Simulation summary

compound & space group & case & method & remark & result \\
\hline
AlMoN2 (aluminum molybdenum nitride) & P-3m1, #164 & - & SCAN & - & density of states within about 0.2 eV of the Fermi level 0.271 states/eV per atom; mean Fermi velocity 6.745 10⁵ m/s \\
KBiNb2O6 (potassium bismuth niobium oxide) & P4/mmm, #123 & at 5 GPa & PBE & - & density of states within about 0.2 eV of the Fermi level 0.416 states/eV per atom \\
Pt-In compound Pt2In3 & P-3m1, #164 & - & PBEsol & - & density of states within about 0.2 eV of the Fermi level 0.253 states/eV per atom \\
InBSb2 & P-4m2, #115 & - & RPBE & doubtful & density of states within about 0.2 eV of the Fermi level 0.106 states/eV per atom \\
TiRu2Al & P4/mmm & - & optB86b-vdW & - & density of states within about 0.2 eV of the Fermi level 0.615 states/eV per atom; mean Fermi velocity 3.905 10⁵ m/s \\
Pd4GeSi & P-6m2, #187 & - & PBEsol & - & density of states within about 0.2 eV of the Fermi level 0.481 states/eV per atom \\
AuNiO2 & P-4m2 & +2.4% uniaxial strain along [110] & PBEsol & - & density of states within about 0.2 eV of the Fermi level 0.652 states/eV per atom; energy relative to the unstrained cell 0.971 meV/atom; uniaxial stress, positive in tension 1.198 GPa \\
TiTa2N3 (titanium tantalum nitride) & I4/mmm, #139 & - & PBEsol & - & density of states within about 0.2 eV of the Fermi level 0.426 states/eV per atom; shear modulus (Hill average) 160.9 GPa; Young's modulus (Hill average) 415.9 GPa; elastic constant C11 552.5 GPa; elastic constant C12 332.3 GPa; elastic constant C13 133.2 GPa \\
InSbTe3 & - & freestanding sheet, +1.5% equibiaxial in-plane strain & r2SCAN & doubtful & density of states within about 0.2 eV of the Fermi level 0.068 states/eV per atom \\
Y2BiO2 (yttrium bismuth oxide) & I4/mmm, #139 & +1.5% isotropic strain within the (001) plane & LDA & doubtful & density of states within about 0.2 eV of the Fermi level 0.124 states/eV per atom \\
Ga2CO & P3m1, #156 & at 5 GPa & PBE & - & density of states within about 0.2 eV of the Fermi level 0.125 states/eV per atom \\
CoNi4Cu5 & P-6m2 & -1.5% biaxial strain in the (0001) plane & r2SCAN & doubtful & density of states within about 0.2 eV of the Fermi level 1.032 states/eV per atom \\